DFT results

Compound  Theory  Remark  Result
Cu (100) on a LaMg (100) substrate  r²SCAN+rVV10  -  work of separation 2.33 J/m²; shortest distance across 2.81 Å; contact potential 2.06 eV
Sn (100) on an AlInAs₂ (100) [zincblende (110)] substrate  r²SCAN+rVV10  this method failed a lab check: work of separation  work of separation 0.746 J/m²